Computed values

1. Mg₂TiAu₃ (P4/mmm), (101) slab, 12.0 Å thick: MS-PBEl calculated band gap 0.00 eV
2. Cs₄TlCl₅ (I4), (110) slab, 22.7 Å thick: DFT (LDA) calculated band gap 3.94 eV
3. MnFeGe (Pmmn), (010) slab, 5.7 Å thick: hybrid DFT (HSE06) calculated band gap 0.00 eV
4. Mo₂Ni (I4/mcm): DFT (r2SCAN) calculated band gap 0.00 eV
5. Hf4Fe (I4/m): hybrid DFT (HSE06) calculated band gap 0.00 eV
6. LaPdCuSn2 (P21/m): hybrid DFT (HSE06) calculated band gap 0.00 eV
7. NbRh (Pmma), (110) slab, 5.1 Å thick: HSEsol calculated band gap 0.00 eV [expt.: bulk NbRh (L1_0, P4/mmm): band gap 0 eV (a metal, no gap)]
8. CuAgHfP₂ (Cm): vdW-DF3-opt2 calculated band gap 0.00 eV
9. B1 HfN: hybrid DFT (HSE06) calculated band gap 0.00 eV [expt.: band gap 0 eV (a metal, no gap)]
10. Hf₂Ni₂Ga, (101) film, film thickness ~12 Å, plane indexed on the ordered lattice, Fe replacing the outermost Ni atoms: HSEsol calculated band gap 0.00 eV
11. TiPd₂In (Fm3̄m), (110) slab, 4.5 Å thick: HISS+SOC calculated band gap 0.00 eV
12. OsGa₂ (Fddd), (001) slab, 6.5 Å thick: hybrid DFT (HSE06) calculated band gap 0.00 eV